First-principles data

r2SCAN gives TaCo$_{2}$B$_{4}$ (P4$_{2}$/nmc) a magnetic moment of 0.00 μB/atom.

r2SCAN+U predicts that FeV$_{2}$O$_{5}$ (P1) (remark: the magnetic order is undecided) has a magnetic moment of 0.25 μB/atom.

r2SCAN+rVV10 predicts that Na$_{2}$Hg$_{3}$S$_{4}$ (Ibam) has a magnetic moment of 0.00 μB/atom.

r2SCAN+rVV10 predicts that Ca2Mg3CdAs4 (P3m1) has a magnetic moment of 0.00 μB/atom.